Simulation summary

Q: What does PBEsol give for Au2Pd3Sn2 (C2/m, No. 12)?
A: The formation energy from the elements is -0.36 eV per atom.